Simulation summary

With r²SCAN, we obtain for In7Ga2Sn2 (C2/m) an average partial charge on indium by Bader partitioning of 0.05 e, an average partial charge on gallium by Bader partitioning of -0.11 e and an average partial charge on tin by Bader partitioning of -0.05 e.
Calculations on Tl₂SnS₂ (P2₁/c) with r2SCAN+rVV10 yield an average partial charge on thallium by Bader partitioning of 0.52 e, an average partial charge on tin by Bader partitioning of 0.97 e and an average partial charge on sulfur by Bader partitioning of -1.00 e.
With r²SCAN, we obtain for LaAlF₆ (Fm3̄m) an average partial charge on lanthanum by Bader partitioning of 2.43 e, an average partial charge on aluminum by Bader partitioning of 2.65 e and an average partial charge on fluorine by Bader partitioning of -0.85 e.
Calculations on Zr₂TiSnO₈ (P2) with r²SCAN yield an average partial charge on zirconium by Bader partitioning of 2.70 e, an average partial charge on titanium by Bader partitioning of 2.38 e, an average partial charge on tin by Bader partitioning of 2.61 e and an average partial charge on oxygen by Bader partitioning of -1.30 e.
With r²SCAN, we obtain for HfCuGa (P6̄m2) an average partial charge on hafnium by Bader partitioning of 1.55 e, an average partial charge on copper by Bader partitioning of -0.83 e and an average partial charge on gallium by Bader partitioning of -0.72 e.
With r²SCAN, we obtain for Mg₂Cu₃Zn (R3̄m) an average partial charge on magnesium by Bader partitioning of 1.55 e, an average partial charge on copper by Bader partitioning of -0.85 e and an average partial charge on zinc by Bader partitioning of -0.56 e.
Calculations on YZn (Pnma) with r²SCAN yield an average partial charge on yttrium by Bader partitioning of 1.45 e and an average partial charge on zinc by Bader partitioning of -1.45 e.
With r²SCAN, we obtain for Hf₂Zr (I4/mmm) an average partial charge on hafnium by Bader partitioning of -0.10 e and an average partial charge on zirconium by Bader partitioning of 0.27 e.
With r²SCAN, we obtain for Mg₁₅Si (P6̄m2) an average partial charge on silicon by Bader partitioning of -2.89 e.
With r²SCAN, we obtain for MgPd8Cu2 (C2/m) an average partial charge on magnesium by Bader partitioning of 1.62 e, an average partial charge on palladium by Bader partitioning of -0.27 e and an average partial charge on copper by Bader partitioning of 0.27 e.
With r²SCAN, we obtain for Y6RhSn2 (P-62m) an average partial charge on yttrium by Bader partitioning of 1.33 e, an average partial charge on rhodium by Bader partitioning of -3.27 e and an average partial charge on tin by Bader partitioning of -2.35 e.
Calculations on Y₅Bi₃ (P6₃/mcm) with r2SCAN+rVV10 yield an average partial charge on yttrium by Bader partitioning of 1.23 e and an average partial charge on bismuth by Bader partitioning of -2.04 e.
With r²SCAN, we obtain for VW₂ (I4/mmm) an average partial charge on vanadium by Bader partitioning of 0.78 e and an average partial charge on tungsten by Bader partitioning of -0.39 e.
Calculations on CaNiSn (C2/m) with r²SCAN yield an average partial charge on calcium by Bader partitioning of 1.36 e, an average partial charge on nickel by Bader partitioning of -0.74 e and an average partial charge on tin by Bader partitioning of -0.63 e.
With r²SCAN, we obtain for Ag₂TiTe₃O₁₂ (C2/m) an average partial charge on silver by Bader partitioning of 0.75 e, an average partial charge on titanium by Bader partitioning of 2.41 e, an average partial charge on tellurium by Bader partitioning of 3.51 e and an average partial charge on oxygen by Bader partitioning of -1.20 e.
With r²SCAN, we obtain for Tl₂Cu₂NpS₄ (C2/m) an average partial charge on thallium by Bader partitioning of 0.62 e, an average partial charge on copper by Bader partitioning of 0.48 e, an average partial charge on neptunium by Bader partitioning of 1.96 e and an average partial charge on sulfur by Bader partitioning of -1.04 e.
Calculations on Cu₃V₄Se₈ (Cm) with r²SCAN yield an average partial charge on copper by Bader partitioning of 0.44 e, an average partial charge on vanadium by Bader partitioning of 1.37 e and an average partial charge on selenium by Bader partitioning of -0.85 e.
With r²SCAN, we obtain for Pd₈Cu₂Al (C2/m) an average partial charge on palladium by Bader partitioning of -0.30 e, an average partial charge on copper by Bader partitioning of 0.26 e and an average partial charge on aluminum by Bader partitioning of 1.85 e.
Calculations on ScCo₄Ga₃ (P4/mmm) with r²SCAN yield an average partial charge on scandium by Bader partitioning of 1.46 e, an average partial charge on cobalt by Bader partitioning of -0.46 e and an average partial charge on gallium by Bader partitioning of 0.13 e.
Calculations on Y₆SnP₂S₃ (C2/m) with r²SCAN yield an average partial charge on yttrium by Bader partitioning of 1.78 e, an average partial charge on tin by Bader partitioning of -1.86 e, an average partial charge on phosphorus by Bader partitioning of -2.01 e and an average partial charge on sulfur by Bader partitioning of -1.59 e.
With r²SCAN, we obtain for Ca₂Pd₆P₃ (P6̄2m) an average partial charge on calcium by Bader partitioning of 1.44 e, an average partial charge on palladium by Bader partitioning of -0.28 e and an average partial charge on phosphorus by Bader partitioning of -0.41 e.
Calculations on SrLaON (P4/mmm) with r²SCAN yield an average partial charge on strontium by Bader partitioning of 1.49 e, an average partial charge on lanthanum by Bader partitioning of 1.86 e, an average partial charge on oxygen by Bader partitioning of -1.49 e and an average partial charge on nitrogen by Bader partitioning of -1.86 e.
Calculations on AgTiVO5 (C2/c) with r²SCAN yield an average partial charge on silver by Bader partitioning of 0.77 e, an average partial charge on titanium by Bader partitioning of 2.39 e, an average partial charge on vanadium by Bader partitioning of 2.28 e and an average partial charge on oxygen by Bader partitioning of -1.09 e.
Calculations on Y2Pt5Ga4 (Fmmm) with r²SCAN yield an average partial charge on yttrium by Bader partitioning of 1.86 e, an average partial charge on platinum by Bader partitioning of -1.11 e and an average partial charge on gallium by Bader partitioning of 0.45 e.
With r²SCAN, we obtain for Y₂Ru₃Ir (R3̄m) an average partial charge on yttrium by Bader partitioning of 1.65 e, an average partial charge on ruthenium by Bader partitioning of -0.67 e and an average partial charge on iridium by Bader partitioning of -1.29 e.
Calculations on ScZrPtCu (F4̄3m) with r²SCAN yield an average partial charge on scandium by Bader partitioning of 1.62 e, an average partial charge on zirconium by Bader partitioning of 1.58 e, an average partial charge on platinum by Bader partitioning of -2.29 e and an average partial charge on copper by Bader partitioning of -0.91 e.
With r²SCAN, we obtain for ScNi₂Zn₃ (P6/mmm) an average partial charge on scandium by Bader partitioning of 1.61 e, an average partial charge on nickel by Bader partitioning of -0.61 e and an average partial charge on zinc by Bader partitioning of -0.13 e.
Calculations on V₃FeGa₂ (Cmmm) with r²SCAN yield an average partial charge on vanadium by Bader partitioning of 0.60 e, an average partial charge on iron by Bader partitioning of -0.47 e and an average partial charge on gallium by Bader partitioning of -0.67 e.
Calculations on Sr₃Rh₃Cu₈ (Immm) with r²SCAN yield an average partial charge on strontium by Bader partitioning of 1.35 e, an average partial charge on rhodium by Bader partitioning of -0.67 e and an average partial charge on copper by Bader partitioning of -0.26 e.
With r²SCAN, we obtain for AgPdMoO₅ (C2/c) an average partial charge on silver by Bader partitioning of 0.88 e, an average partial charge on palladium by Bader partitioning of 1.19 e, an average partial charge on molybdenum by Bader partitioning of 2.70 e and an average partial charge on oxygen by Bader partitioning of -0.95 e.
With r²SCAN, we obtain for Mn3Ni12Zn (P4/mmm) an average partial charge on manganese by Bader partitioning of 0.68 e, an average partial charge on nickel by Bader partitioning of -0.20 e and an average partial charge on zinc by Bader partitioning of 0.31 e.
Calculations on MgGa₁₂Al₇ (R3̄) with r²SCAN yield an average partial charge on magnesium by Bader partitioning of 1.59 e, an average partial charge on gallium by Bader partitioning of -0.44 e and an average partial charge on aluminum by Bader partitioning of 0.52 e.